First-principles data

formula	symmetry	theory	formation energy [eV per atom]
ordered Cs0.5K0.5Na4Ba	P3m1, no. 156	PET-MAD-S 1.6 (machine-learned potential)	0.01